Computed values

| Formula | Space group | Method | Average nearest-neighbor distance around As (CN = 2) [angstrom] |
|---|---|---|---|
| Sr6Al4As5P3 | P1 | r²SCAN | 2.499 |